{"formula": "TiGeTe6", "sg": "#12", "experiment": "TiGeTe6 (monoclinic): density = 6.39 g/cm³ (single crystal, 113 K, X-ray density)", "xc": "r2SCAN+rVV10", "D_calc [g cm⁻³]": 6.18, "formation energy ΔE_cp relative to the most competing phases [meV/atom]": -13, "atomisation energy per atom [eV per atom]": 3.34}
{"formula": "Y3Cu2Ga intermetallic", "sg": "#63", "xc": "DFT (r2SCAN)", "remark": "the magnetic order is undecided", "net magnetic moment μ [μB per atom]": 0.09}
{"formula": "Fe2TaGa", "sg": "Fm-3m", "xc": "DFT (r2SCAN)", "net magnetic moment μ [μB per atom]": 0.00}
{"formula": "lanthanum manganese titanium oxide (La24MnTi7O48)", "sg": "#8", "xc": "hybrid DFT (HSE06)", "formation energy [eV per atom]": -3.39}
{"formula": "hafnium carbide (Hf6C)", "sg": "#162", "case": "(0001) facet", "xc": "DFT-LDA", "specific surface energy [J m⁻²]": 2.08}
{"formula": "BaMgNi2", "sg": "Pmma", "case": "(103) surface", "xc": "DFT (r2SCAN)", "remark": "perhaps lowered by a distortion", "specific surface energy [J m⁻²]": 0.45}
{"formula": "ordered Mg0.75Zn0.25S", "sg": "#215", "xc": "r2SCANh", "net magnetic moment μ [μB per atom]": 0.00}
{"formula": "Ti2CN", "sg": "#166", "case": "He(i)", "xc": "DFT (PBEsol)", "binding energy of an extra helium atom to the host lattice [eV]": -4.89, "partial atomic volume of a single added He atom [Å³]": 6.0, "change in total cell magnetisation on addition of one helium atom [Bohr magnetons]": 0.00}
{"formula": "titanium niobium carbide (TiNb4C4)", "sg": "#87", "case": "(001) facet", "xc": "DFT (r2SCAN)", "specific surface energy [J m⁻²]": 1.88}
{"formula": "Ni6Pt5 intermetallic", "sg": "#1", "xc": "DFT (r2SCAN)", "remark": "74% if the elements aren't told apart", "Wulff area fraction of the main facet family [%]": 20}
{"formula": "thulium aluminum silicide (TmAlSi)", "sg": "#63", "xc": "DFT (r2SCAN)", "formation energy [eV per atom]": -0.66}
{"formula": "Zr2VAl3 intermetallic", "sg": "#166", "case": "(10-11) facet", "xc": "DFT (PBEsol)", "specific surface energy [J m⁻²]": 1.97}
{"formula": "ordered CdTe0.8S0.2", "sg": "#160", "xc": "r2SCAN+rVV10", "D_calc [g cm⁻³]": 5.63, "formation energy ΔE_cp relative to the most competing phases [meV/atom]": 31, "atomisation energy per atom [eV per atom]": 2.51}
{"formula": "InGaBr4", "sg": "P2/c", "xc": "hybrid DFT (HSE06)", "N_v*K* for holes (HSE06)": 1.0, "m_h* in the lightest direction (HSE06) [m_0]": 1.41, "maximum effective mass of holes over all directions with the HSE06 hybrid functional [m_0]": 3.87, "smallest HSE06-calculated vertical energy distance from the hole band to the next band near the VB edge [eV]": 0.02, "assured HSE06 complexity factor for holes": 1.0, "assured hole density-of-states effective mass (HSE06) [m_0]": 2.04}
{"formula": "Mg3V2O8 (magnesium orthovanadate)", "sg": "#64", "experiment": "optical gap = 3.85 eV (fundamental absorption boundary, optical absorption)", "xc": "GW (G0W0 from r2SCAN)", "calculated bandgap energy [eV]": 5.86}
{"formula": "BaPd5Sn3 intermetallic", "sg": "#63", "xc": "DFT (r2SCAN)", "elastic shear modulus [GPa]": 22, "Young modulus [GPa]": 62}